DFT results

tetragonal barium titanium tantalum oxide (Ba2TiTaO6) [P4/mmm]
functional: r²SCAN
ΔEf: -3.36 eV atom⁻¹

orthorhombic Zn3SSe2 [Cmc21]
functional: PET-OMat-S+D3(BJ) (machine-learned potential)
ΔEf: -0.72 eV atom⁻¹

orthorhombic intermetallic PdAu5 [Cmmm]
functional: HSE
ΔEf: -0.08 eV atom⁻¹

Sn2Sb2STe4 [P-3m1]
functional: LDA
remark: doubtful: it includes the strain energy of another functional's geometry
ΔEf: -0.22 eV atom⁻¹

orthorhombic intermetallic Mn5Ga [Cmmm]
functional: LDA
remark: doubtful: it includes the strain energy of another functional's geometry
ΔEf: -0.04 eV atom⁻¹

tetragonal intermetallic W2IrNi [P4/mmm]
functional: PET-OMat-S (machine-learned potential)
ΔEf: -0.10 eV atom⁻¹

rhombohedral manganese nickel fluoride (MnNiF6) [R-3]
functional: HSE
ΔEf: -2.46 eV atom⁻¹

NbMo2 [P4/nmm]
functional: HSE
remark: doubtful: it includes the strain energy of another functional's geometry
ΔEf: -0.08 eV atom⁻¹

Ag2ZnSiTe4 [I-4]
functional: r²SCAN
ΔEf: -0.23 eV atom⁻¹

monoclinic intermetallic SrCaBi3 [C2/c]
functional: HSE
ΔEf: -0.72 eV atom⁻¹

hexagonal intermetallic Cu6InSn [P-6m2]
functional: GGA-PBEsol
ΔEf: -0.01 eV atom⁻¹

trigonal ZrNb3C2N2 [P3m1]
functional: BEEF-vdW
ΔEf: -0.66 eV atom⁻¹

CsLiSe [P42/mmc]
functional: PET-OMat-S (machine-learned potential)
ΔEf: -0.75 eV atom⁻¹

orthorhombic strontium lanthanum silicide (SrLaSi2) [Pmc21]
functional: MACE-MPA-0 (machine-learned potential)
ΔEf: -0.59 eV atom⁻¹

orthorhombic iridium palladium oxide (IrPdO4) [Cmmm]
functional: SevenNet-0 (machine-learned potential)
ΔEf: -0.60 eV atom⁻¹

tetragonal rubidium cadmium oxide (Rb2CdO2) [I4/mmm]
functional: GGA-PBEsol
ΔEf: -1.11 eV atom⁻¹